Simulation summary

orthorhombic Ca2 Pt4 Sc1 Si3 (space group C222), neutral missing Si atom (VSi) (5-fold site), cell size N_atoms = 30 by PBEsol → mean outward shift of the defect site's first shell of neighbours -0.003 Å, largest shift of a host atom 0.090 Å
monoclinic O3 Sr1 V1 (space group P2_1/m) by HLE17 → magnetic moment 0.20 μB per atom
tetragonal Sn1 Ti3 (space group I4/mmm), Mg at the Ti position (MgTi) (site 1 of 2), substituted fraction x = 1/27 by PBEsol → substitution energy 0.26 eV
cubic H1 N1 Zr1 (space group F-43m), (110) surface plane, 3.5 Å thick by HSE06 → surface energy 1.15 J/m²
hexagonal pentaniobium trisilicide, Mn at the Si position (MnSi), substituted fraction x = 1/12 by HSE06 (remark: doubtful: it includes the strain energy of another functional's geometry) → substitution energy 4.07 eV
orthorhombic Co1 Ni3 Pd1 (space group Imm2) by r2SCAN → magnetic moment 0.89 μB per atom
trigonal Bi2 Ir1 Mg6 (space group P31m), neutral missing Mg atom (VMg) (8-fold site), cell size N_atoms = 27 by HISS → density of states within about 0.4 eV of the Fermi level 0.211 states/eV per atom
tetragonal Cu4 In2 Mg1 Ti1 (space group P4/mmm), Pt at the Cu position (PtCu), substituted fraction x = 1/16 by LDA (remark: doubtful: it includes the strain energy of another functional's geometry) → substitution energy -1.33 eV